DFT results

With r²SCAN, we obtain for ordered Hf$_{0.5}$Zr$_{4.5}$Sn (P4/mmm) a ħω_p of 2.66 eV, an rms band velocity at the Fermi level of 2.39 ×10⁵ m/s, a ρλ of 18.7 ×10⁻¹⁶ Ω m², a minimum plasma frequency of 2.56 eV, a maximum Drude plasma frequency of 2.84 eV and a ρ × λ (best axis) of 18.6 ×10⁻¹⁶ Ω m².
Calculations on IrRh$_3$Ge$_4$ (Pm) with r²SCAN yield a mean interband ε″ (800–2500 nm) of 11.
Calculations on TmSmK$_2$Te$_4$ (P2/m) with r2SCAN+rVV10 yield an effective mass of holes in the a direction of 0.37 mₑ, a hole effective mass along [010] of 0.37 mₑ and an out-of-plane hole effective mass (⊥ ab) of 2.2 mₑ.
Calculations on Cr$_2$MoB$_4$ (Immm) with r²SCAN yield a Mo 4d contribution to N(E$_F$) in states per eV per Mo atom of 0.50, a Cr 3d contribution to N(E$_F$) in states per eV per Cr atom of 0.71 and a B 2p contribution to N(E$_F$) in states per eV per B atom of 0.082.
Calculations on Pt$_4$Rh$_3$Mn$_2$ (C2/m) with r²SCAN yield an enthalpy of formation of -0.34 eV/atom.
With r2SCAN+U+rVV10, we obtain for RbV2Br6 (C2/m) a density of states at the Fermi level of 0.41 per eV per atom.
With r²SCAN, we obtain for Mg$_7$Ca (Fm$\bar{3}$m) a colour parameter L* of 95, an a* (CIELAB colour) of 0.00, a CIELAB yellow-blue coordinate b* of 4 and a CIELAB chroma C* of 4.
Calculations on TlH$_3$S (Pmc2$_1$) with r2SCAN+rVV10 yield a mean atoms-in-molecules (AIM) charge on Tl of 0.59 e, a mean atoms-in-molecules (AIM) charge on H of -0.03 e and a mean atoms-in-molecules (AIM) charge on S of -0.51 e.